Simulation summary

With r2SCAN ΔSCF on r2SCAN+rVV10 geometries, we obtain for a C atom (bonded to 3 H and N; C-N 1.45 Å; one of 4 alike) of intact adsorbed HfCp(NMe2)3 on (2×2) phase of fcc-site O on Ir(111) at 1/4 ML coverage (coverage 0.98 per nm²) (remark: its lab check passed, but had no case like this; the hole is probably overscreened in this small cell; a charge-transfer final state, so the main line may lie higher) an EB(C 1s) (EF = 0, calibrated to one experimental line) of 285.37 eV.
Calculations on a C atom (in C4H12NSi; bonded to 3 H and N; one of 2 alike) of the adsorbed product of the step O-H* + SiMe2(NMe2)2 → O-SiMe2(NMe2)* + HNMe2 on hydroxylated monoclinic HfO2(-111), with 2.3 terminal OH and 2.3 bridging OH per nm² (coverage 0.76 per nm²) with HSE06 ΔSCF on r2SCAN+rVV10 geometries (remark: its lab check passed, but had no case like this; the product may have lower forms) yield a C 1s core ionization energy (relative to the vacuum level of the surface with no adsorbate, calibrated using one experimental peak) of 290.53 eV.
With RPBE ΔSCF on r2SCAN+rVV10 geometries, we obtain for a C atom (bonded to 3 H and Si; one of 3 alike) of intact adsorbed SiMe3(NEt2) on bare Ru(0001) surface (coverage 0.99 per nm²) (remark: its lab check passed, but had no case like this; the hole is probably overscreened in this small cell; a charge-transfer final state, so the main line may lie higher) an EB(C 1s) (EF = 0, calibrated to one experimental line) of 285.02 eV.
Calculations on a C atom (in C6H16NSi; bonded to H, N and 2 C; one of 2 alike) of reacted SiH3(NiPr2) (split into C6H16NSi (on O) and H (on Si)) on amorphous SiO2 surface with OH at an areal density of 4.1 nm⁻² (coverage 0.69 per nm²) with r2SCAN ΔSCF on r2SCAN+rVV10 geometries (remark: its lab check passed, but had no case like this; one small patch, and a learned potential made the glass; the surface is metastable, as it has a lower form; other products may be lower) yield a C 1s core ionization energy (relative to the vacuum level of the surface with no adsorbate, calibrated using one experimental peak) of 291.54 eV.
Calculations on a C atom (bonded to 3 H and C) of intact adsorbed RuCpEt(CO)2 on bare Mo(110) (coverage 0.89 per nm²) with PBEsol ΔSCF on r2SCAN+rVV10 geometries (remark: its lab check passed, but had no case like this) yield an EB(C 1s) (EF = 0, calibrated to one experimental line) of 284.59 eV.
With PBEsol ΔSCF on r2SCAN+rVV10 geometries, we obtain for a C atom (in C3H6O2; bonded to 2 O and C, and to Si of the surface) of reacted EtCOOH (inserted into a surface Si-Si bond) on Si(100)-(2×1):H,OH with one of each on every dimer and all OH along the same edge of the row (coverage 0.85 per nm²) (remark: other products may be lower) a C 1s core ionization energy (relative to the vacuum level of the surface with no adsorbate, calibrated using one experimental peak) of 291.73 eV.
Calculations on a C atom (bonded to O and S, and to 2 Ni of the surface) of intact adsorbed COS on bare (110) face of NiAl (coverage 1.08 per nm²) with RPBE ΔSCF on r2SCAN+rVV10 geometries (remark: its lab check passed, but had no case like this; at best metastable, as a reacted form is lower) yield an EB(C 1s) (EF = 0, calibrated to one experimental line) of 285.45 eV.
Calculations on a C atom (in CH3; bonded to 3 H, and to Al of the surface) of reacted AlHMe2 (split into CH3Al (on O), H (on Al) and CH3 (on Al)) on Al2O3(0001) (α phase, clean surface) (coverage 0.73 per nm²) with r2SCAN ΔSCF on r2SCAN+rVV10 geometries (remark: its lab check passed, but had no case like this; other products may be lower) yield a C 1s core ionization energy (relative to the vacuum level of the surface with no adsorbate, calibrated using one experimental peak) of 287.64 eV.
With r2SCAN ΔSCF on r2SCAN+rVV10 geometries, we obtain for a C atom (in C4F5; bonded to 2 C and F; C-C 1.33 to 1.43 Å, C-F 1.37 Å) of reacted hexafluorobutadiene (split into C4F5 (on N) and F (on Si)) on amorphous Si3N4 slab terminated by NH2 (4.3 nm⁻²) and NH (4.3 nm⁻²) (coverage 0.86 per nm²) (remark: its lab check passed, but had no case like this; one small patch, and a learned potential made the glass; the surface is metastable, as it has a lower form; other products may be lower; less sure, as electrons probably drifted into a level that the hole pulls down) a C 1s core ionization energy (relative to the vacuum level of the surface with no adsorbate, calibrated using one experimental peak) of 291.48 eV.